tetragonal Sr₄Li₃AgTe₄F₄ (space group I4̄2m), uniaxially strained by -3% along [110], zero transverse strain / r²SCAN / mean distance to the nearest neighbour: 2.612 Å / shortest distance from Li to its first shell of neighbours: 2.723 Å / longest distance from Li to its first shell of neighbours: 3.015 Å
hexagonal Y₃Ni₂Zn₃ (space group P6̄2m), at the lattice parameters of Y₃Ni₂Ag₃ / r²SCAN / mean distance to the nearest neighbour: 2.824 Å / mean distance from the Zn site to its 10 nearest neighbours: 3.031 Å
trigonal Ta₂WVTe₈ (space group P3m1), +1.6% (0001) biaxial strain, out-of-plane dimension fixed / r²SCAN+rVV10 / mean distance to the nearest neighbour: 2.776 Å / shortest distance from V to its first shell of neighbours: 2.734 Å / longest distance from V to its first shell of neighbours: 2.735 Å
SrIr3Ga2 (space group P6/mmm), +2.25% shear strain between [1-100] and [11-20] / r²SCAN / mean distance to the nearest neighbour: 2.646 Å / shortest distance from Ga to its first shell of neighbours: 2.530 Å / longest distance from Ga to its first shell of neighbours: 2.545 Å